Formula, Symmetry, System, Functional, Remark, Segregation energy per B atom from the bulk to the relaxed fracture surface (negative for an embrittler) [eV], Relative change in relaxed work of separation with respect to the pure crystal [%], Relaxed work of separation W_sep (both surfaces combined) [J m⁻²]
TiN (titanium nitride), Fm3̄m, "cleavage through a sheet of B on N sites in the (100) plane, 2.79 B per nm² or 1 per 4 primitive cells of the plane, neutral cell, cut between atomic planes 2.12 Å apart, with Ti and N outermost on both sides", DFT (r2SCAN), not checked against measurements, -0.03, -0.4, 2.95